Computed values

MoCl2* → MoCl* + Cl* on Mo(110) precovered with 5.3 C/nm², slab cell with a surface area of 1.12 nm² by rev-vdW-DF2 (remark: this method missed its lab check on clean surfaces' barriers; the surface itself rearranges; the layer has a lower arrangement that the search missed; the layer rearranges into a higher form than its reference, and a lower one may exist) -> E_a from the adsorbed reactant 0.15 eV
CCHC(C)CH(C)O(ads) → CCHC(C)CHC(ads) + O(ads) on the Ru(10-11) surface by RPBE//rev-vdW-DF2 -> E_a from the adsorbed reactant 0.25 eV